ordered Zr0.6Ti0.4S2 (space group C2/m, no. 12), 2D sheet, 2 layers by r2SCAN+D3(BJ) (remark: doubtful) → ionization potential 6.48 eV
(0 1 0)-oriented Cs2BaSn2S4 surface (space group C2/m, no. 12), 6.2 Å film by HSE → ionization potential 4.60 eV
Ti2Te3 (space group C2/m), (010) surface, 7.5 Å film by HSE12s → ionization potential 4.93 eV
Sc3AlN4 (space group Pmmn), (001) surface, 12.3 Å film by HSE03 → ionization potential 3.64 eV
LaHCl2 (space group R3m), sheet, 1 layer by optB88-vdW → ionization potential 7.80 eV
ZrSnS3Se (space group Pmn21), sheet, 1 layer by rVV10 (remark: doubtful) → ionization potential 6.41 eV
BaSrSi (space group Pnma), (100) surface, 8.4 Å film by GGA-PBEsol → ionization potential 1.91 eV
(1 0 0)-oriented Bi2Se3 surface (space group P21/m, no. 11), 14.4 Å film by mBEEF → ionization potential 5.97 eV
(1 0 0)-oriented ordered Ga0.2Al0.8N surface (space group I-4, no. 82), 3.5 Å film by HSE → ionization potential 6.14 eV
(0 1 0)-oriented InAlPAs surface (space group Pmm2, no. 25), 10.2 Å film by TASK → ionization potential 5.38 eV
(0 1 0)-oriented ordered Si0.5Ge0.5 surface (space group Pnnm, no. 58), 11.8 Å film, hydrogen-capped by r²SCAN → ionization potential 4.61 eV
Cs2ZrCl4Br2 (space group C2/m), (110) surface, 12.7 Å film by HSE → ionization potential 6.86 eV
(0 1 0)-oriented Ba2HgO2Br2 surface (space group C2/m, no. 12), 10.6 Å film by r2SCAN+D4 → ionization potential 5.24 eV
(11-20)-oriented YScCSe surface (space group R3m, no. 160), 3.6 Å film by GGA-PBEsol → ionization potential 3.70 eV
CaPb2Te3, thin film exposing the (010) face, about 10 Å thick, with Zn for the outermost Ca by HISS → ionization potential 4.97 eV
SrInAlGe2 (space group P3m1), (11-20) surface, 4.4 Å film by HSE → ionization potential 4.28 eV
VNICl3, sheet by optPBE-vdW → ionization potential 6.79 eV
(1 1 0)-oriented ThIrBi surface (space group F-43m, no. 216), 4.8 Å film by HSE → ionization potential 3.59 eV
ZnTe (space group R-3m, no. 166), 2D sheet, 1 layer by rSCAN → ionization potential 5.38 eV [observed: ZnTe (phase not stated): ionisation energy = 5.76 eV (photothreshold)]
CuInO3 (space group R3m), (11-20) surface, 5.1 Å film by r²SCAN → ionization potential 5.90 eV
(1 1 0)-oriented Sr2AgBi surface (space group Fm-3m, no. 225), 11.2 Å film by HSE12s → ionization potential 2.99 eV
(0 1 0)-oriented In2Ga3AsSb4 surface (space group Imm2, no. 44), 8.8 Å film by HISS → ionization potential 5.05 eV
RbReO4 (space group I41/a), (001) surface, 13.0 Å film by BEEF-vdW → ionization potential 7.84 eV
(0 0 1)-oriented K2Pd3Te4 surface (space group Fmmm, no. 69), 6.7 Å film by LDA → ionization potential 3.69 eV
(11-20)-oriented YCuS2 surface (space group P3m1, no. 156), 3.9 Å film by vdW-DF-cx → ionization potential 4.88 eV
Cd2HgO3 (space group Imm2), (010) surface, 16.2 Å film by HSE → ionization potential 6.32 eV
MgCdZnSe3 (space group Imm2), (010) surface, 4.2 Å film by r²SCAN → ionization potential 6.17 eV
(1 1 0)-oriented BaGeP2 surface (space group I-42d, no. 122), 20.3 Å film by r2SCAN+SOC → ionization potential 3.84 eV
Al2Se5 (space group C2/m), sheet, 1 layer by TASK → ionization potential 5.65 eV
(0 1 0)-oriented In5PAsSb3 surface (space group Imm2, no. 44), 8.9 Å film by HSE → ionization potential 4.96 eV
(1 0 0)-oriented CsAuTe2Se surface (space group C2/c, no. 15), 9.7 Å film by HSE → ionization potential 4.80 eV
CsRbTlBi, thin film exposing the (010) face, about 9 Å thick (on the ordered crystal's own axes) by r²SCAN → ionization potential 2.45 eV